First-principles data

Calculations on Rb5HBr3F (Cm) with optPBE-vdW yield a calculated minimum direct band gap of 3.453 eV.